First-principles data

electron-attachment-induced dissociation of Si2Br6 gas into the SiBr3⁻ anion and neutral SiBr3, parent molecule: hexabromodisilane by r²SCAN-D4//ωB97X-D3(BJ) (remark: not checked against measurements) => thermochemical onset at 0 K -0.07 eV
gas-phase dissociative electron attachment e⁻ + InCl(NMe2) → InCl + NMe2⁻ by r²SCAN-D4//ωB97X-D3(BJ) (remark: not checked against measurements) => thermochemical onset at 0 K 0.13 eV
gas-phase EI fragmentation TaO2Cl + e⁻ → [TaO2]⁺ + Cl + 2e⁻ by CCSD(T)//ωB97X-D3(BJ) (remark: not checked against measurements) => thermochemical onset at 0 K 13.09 eV
dissociative electron capture by gaseous GeBr2I2 to give GeBrI2⁻ and atomic bromine by r²SCAN-D4//ωB97X-D3(BJ) (remark: not checked against measurements) => thermochemical onset at 0 K -0.77 eV
gas-phase dissociative electron attachment e⁻ + SiH(NHtBu) → SiH + NHtBu⁻ by B2GP-PLYP-D3(BJ)//ωB97X-D3(BJ) (remark: not checked against measurements) => thermochemical onset at 0 K 3.59 eV
gas-phase electron-impact dissociative ionization Mn(OH) + e⁻ → Mn⁺ + OH + 2e⁻ by PBE0-D3(BJ)//ωB97X-D3(BJ) (remark: not checked against measurements) => thermochemical onset at 0 K 10.56 eV
gas-phase dissociative ionization e⁻ + ScCp → Sc⁺ + Cp + 2 e⁻ by PBE0-D3(BJ)//ωB97X-D3(BJ) (remark: not checked against measurements) => thermochemical onset at 0 K 10.11 eV
the gas-phase dissociative ionization e⁻ + BFCl → BF + Cl⁺ + 2 e⁻ by PBE0-D3(BJ)//ωB97X-D3(BJ) (remark: not checked against measurements) => thermochemical onset at 0 K 16.13 eV
polar dissociation of an isolated Y(OH)2 molecule to Y(OH)⁺ and OH⁻ by electron impact by CCSD(T)//ωB97X-D3(BJ) (remark: not checked against measurements) => thermochemical onset at 0 K 9.33 eV
the gas-phase ion-pair formation e⁻ + SiH2(OMe) → SiH(OMe)⁺ + H⁻ + e⁻ by CCSD(T)//ωB97X-D3(BJ) (remark: not checked against measurements) => thermochemical onset at 0 K 10.03 eV
the gas-phase dissociative ionization e⁻ + S(O)H2 → S(O)H⁺ + H + 2 e⁻ by r²SCAN-D4//ωB97X-D3(BJ) (remark: not checked against measurements) => thermochemical onset at 0 K 12.55 eV
gas-phase DEA reaction GeH(SiH3) + e⁻ → Ge(SiH3) + H⁻ by B2GP-PLYP-D3(BJ)//ωB97X-D3(BJ) (remark: not checked against measurements) => thermochemical onset at 0 K 2.30 eV
gas-phase ion-pair formation e⁻ + GeH2(tBu) → GeH2⁻ + tBu⁺ + e⁻ by CCSD(T)//ωB97X-D3(BJ) (remark: not checked against measurements) => thermochemical onset at 0 K 7.60 eV
gas-phase DEA reaction SiFClI + e⁻ → SiFI + Cl⁻ by r²SCAN-D4//ωB97X-D3(BJ) (remark: not checked against measurements) => thermochemical onset at 0 K -0.43 eV
gas-phase reaction e + TeOBr2 → TeOBr + Br⁺ + 2e by ωB97M-V//ωB97X-D3(BJ) (remark: not checked against measurements) => thermochemical onset at 0 K 13.65 eV
gas-phase dissociative ionization e⁻ + SbH2(NHMe) → SbH(NHMe) + H⁺ + 2 e⁻ by PBE0-D3(BJ)//ωB97X-D3(BJ) (remark: not checked against measurements) => thermochemical onset at 0 K 16.23 eV